Within PBEsol+DMFT, MnFe5Cd4 in P4/mmm (on the lattice of MnFe5Ga4) is found to have a largest lasting moment of a d shell in the paramagnet of 1.488 μB and a largest instantaneous moment of a d shell of 2.323 μB.
Within PBEsol+DMFT, MnFeCoNi in #119 is found to have a largest lasting moment of a d shell in the paramagnet of 1.971 μB and a largest instantaneous moment of a d shell of 2.709 μB.
Within PBEsol+DMFT, SrCuMnGe2 in #119 (+1% uniaxial strain along [001]) is found to have a largest lasting moment of a d shell in the paramagnet of 3.145 μB and a largest instantaneous moment of a d shell of 3.373 μB.
Rh2O3(II)-type Fe2O3 in #60 (-2.25% biaxial strain in the (100) plane, other dimensions held) was studied in PBEsol+DMFT, where its largest lasting moment of a d shell in the paramagnet equals 4.696 μB and its largest instantaneous moment of a d shell equals 4.723 μB.
Within PBEsol+DMFT, Mg2VO3 in #71 (-2% uniaxial strain along [010]) is found to have a largest lasting moment of a d shell in the paramagnet of 2.904 μB and a largest instantaneous moment of a d shell of 2.980 μB.
NbTaS2Se2 in #12 was studied in PBEsol+DMFT, where its largest lasting moment of a d shell in the paramagnet equals 0.161 μB, its largest instantaneous moment of a d shell equals 1.703 μB and its mass enhancement of the quasiparticles equals 1.072.
Ca2Fe2Cu in Immm was studied in PBEsol+DMFT (remark: not the ground state), where its largest lasting moment of a d shell in the paramagnet equals 1.889 μB, its largest instantaneous moment of a d shell equals 2.288 μB and its mass enhancement of the quasiparticles equals 6.227.
La2Co2Pb in #166 was studied in PBEsol+DMFT, where its largest lasting moment of a d shell in the paramagnet equals 0.164 μB, its largest instantaneous moment of a d shell equals 1.422 μB and its mass enhancement of the quasiparticles equals 1.145.
Within PBEsol+DMFT, MnPt2Ni4 in #12 is found to have a largest lasting moment of a d shell in the paramagnet of 3.653 μB and a largest instantaneous moment of a d shell of 3.799 μB.
Ti4AuIn3 in P4/mmm was studied in PBEsol+DMFT, where its largest lasting moment of a d shell in the paramagnet equals 0.432 μB, its largest instantaneous moment of a d shell equals 1.723 μB and its mass enhancement of the quasiparticles equals 1.468.
Ti3Sn in #221 was studied in PBEsol+DMFT, where its largest lasting moment of a d shell in the paramagnet equals 0.374 μB, its largest instantaneous moment of a d shell equals 1.699 μB and its mass enhancement of the quasiparticles equals 1.347.
Within PBEsol+DMFT, Nb3Ru in #123 is found to have a largest lasting moment of a d shell in the paramagnet of 0.105 μB, a largest instantaneous moment of a d shell of 1.724 μB and a mass enhancement of the quasiparticles of 1.112.
Cr3Si-type Mo3Pt was studied in PBEsol+DMFT, where its largest lasting moment of a d shell in the paramagnet equals 0.122 μB, its largest instantaneous moment of a d shell equals 1.778 μB and its mass enhancement of the quasiparticles equals 1.121.
BaPbMnO4 in #42 (on the lattice of BaCaMnO4) was studied in PBEsol+DMFT, where its largest lasting moment of a d shell in the paramagnet equals 2.903 μB and its largest instantaneous moment of a d shell equals 3.106 μB.
Within PBEsol+DMFT, Mn4GaGe3 in #146 (+1.2% biaxial strain in the (10-10) plane) is found to have a largest lasting moment of a d shell in the paramagnet of 1.583 μB, a largest instantaneous moment of a d shell of 2.448 μB and a mass enhancement of the quasiparticles of 3.349.
Within PBEsol+DMFT, ScCu3O6 in #65 (-0.5% uniaxial strain along [010]) is found to have a largest lasting moment of a d shell in the paramagnet of 0.394 μB, a largest instantaneous moment of a d shell of 1.012 μB and a mass enhancement of the quasiparticles of 1.623.
FeIrPt6 in I4/mmm was studied in PBEsol+DMFT, where its largest lasting moment of a d shell in the paramagnet equals 2.882 μB and its largest instantaneous moment of a d shell equals 3.042 μB.
Within PBEsol+DMFT, Fe5GaSi2 in #139 (on the lattice of Fe5GaGe2) is found to have a largest lasting moment of a d shell in the paramagnet of 2.267 μB and a largest instantaneous moment of a d shell of 2.556 μB.
Co4Ru5 in #139 was studied in PBEsol+DMFT, where its largest lasting moment of a d shell in the paramagnet equals 0.333 μB, its largest instantaneous moment of a d shell equals 1.570 μB and its mass enhancement of the quasiparticles equals 1.479.
Zr2PdSi2 in #71 was studied in PBEsol+DMFT, where its largest lasting moment of a d shell in the paramagnet equals 0.007 μB, its largest instantaneous moment of a d shell equals 0.794 μB and its mass enhancement of the quasiparticles equals 1.005.
Zr2NbSi2 in P4/mbm was studied in PBEsol+DMFT, where its largest lasting moment of a d shell in the paramagnet equals 0.110 μB, its largest instantaneous moment of a d shell equals 1.743 μB and its mass enhancement of the quasiparticles equals 1.053.
Within PBEsol+DMFT, Mn2Ni4PtPd in #47 (+1.5% biaxial strain in the (001) plane) is found to have a largest lasting moment of a d shell in the paramagnet of 3.752 μB and a largest instantaneous moment of a d shell of 3.877 μB.
HfNi8 in #139 was studied in PBEsol+DMFT, where its largest lasting moment of a d shell in the paramagnet equals 0.199 μB, its largest instantaneous moment of a d shell equals 1.029 μB and its mass enhancement of the quasiparticles equals 1.850.
Within PBEsol+DMFT, YCoF6 in #148 (on the lattice of InCoF6) is found to have a largest lasting moment of a d shell in the paramagnet of 3.809 μB and a largest instantaneous moment of a d shell of 3.831 μB.